GeGa2Te4 in #160, ultrathin sheet, 1L by rev-vdW-DF2 (remark: doubtful: the k-mesh, or the interpolation on it, may be too coarse) → DOS within ~0.2 eV of EF 0.226 states/eV per atom
Si3CSn2 in P3m1, In substituting for Si (next to 1 Si and 3 Sn), 1 in 12 by DFT-LDA (remark: doubtful: it includes the strain energy of another functional's geometry) → ΔE_sub 0.76 eV
BC8 carbon, (001) slab, H-terminated 4.5 Å slab by PBE0@PBE → ionization potential (IP) 4.98 eV
InTaS2Se2 in P21/c by PET-OMAD-S (machine-learned potential) → volume 21.1 Å3/atom
intermetallic RuAl2 in #139, (100) slab, 4.7-Å-thick slab by HSE → work function Φ 4.32 eV
Mo3CrC2N2 in #187, (11-20) slab, 7.1-Å-thick slab by r²SCAN (remark: doubtful) → work function Φ 4.02 eV
Sn2GeSi in R3m by GGA-PBE → DOS within ~0.4 eV of EF 0.204 states/eV per atom
rhombohedral lanthanum iron oxide by GGA-PBE → total magnetic moment per atom 0.65 μB/atom [expt.: LaFeO3 (orthorhombic perovskite, Pnma): saturation moment per atom 0.0088 μB (single crystal, in a saturating field, weak ferromagnetic moment of canted antiferromagnet)]